Computed values

When the reaction Hf* + 4 F* + 3 Zn(C2H5)2(g) → Hf vacancy + HfF(C2H5)3(g) + 3 ZnF(C2H5)(g) at a top Hf atom (originally bonded to 6 F) on HfF4(-111) (1.78 nm² cell) is calculated with HSE06-D3(BJ)//r²SCAN+rVV10 (remark: r2SCAN+rVV10 missed its lab check on which materials etch), the overall energy of reaction per atom etched is 6.28 eV.
When a surface In atom (bonded to 5 O, and to Cl of the adsorbate; 1.0 Å below the adsorbate-free surface's top heavy atom; one of 2 alike) beside reacted TaCl5 (split into Cl4Ta (on In and O) and Cl (on In)) on bare (111) surface of cubic bixbyite In2O3 (surface coverage 0.56 nm⁻²) is calculated with r²SCAN on r²SCAN+rVV10 geometries (remark: other products may be lower), the ground-state partial charge on In from Bader analysis is 1.91 e and the atoms-in-molecules (AIM) charge on In with the core vacancy present and its charge counted is 2.35 e.
We ran HISS on Co replacing La in hexagonal lanthanum oxide (#164) (μ_tot(q = 0) = 4 μB, μ_tot(q = -1) = 3 μB) (remark: the host also self-traps holes; such barriers missed their lab check, and real ones can be far lower) and found that its Marcus-theory energy barrier to hole capture, initial charge -1 is 0.16 eV.
We ran HSE06 ΔSCF on r²SCAN+rVV10 geometries on a surface O atom (bonded to 2 Hf, and to Hf of the adsorbate; 0.2 Å below the adsorbate-free surface's top heavy atom) beside the adsorbed product of the step O-H* + O-Hf(C5H5)(NMe2)2* → (O)2Hf(C5H5)(NMe2)* + HNMe2 (earlier: HfCp(NMe2)3 binds at O-H and loses NMe2 as HNMe2) on (001)-oriented monoclinic HfO2 after surface hydroxylation (7.6 × 10¹⁴ OH/cm² in bridging sites) (surface coverage 0.95 nm⁻²) (remark: its lab check passed, but had no case like this; the product may have lower forms) and found that its O 1s binding energy (referenced to the vacuum level of the adsorbate-free surface, calibrated to one measured line) is 535.81 eV and its XPS chemical shift of O 1s from the substrate component is 0.50 eV.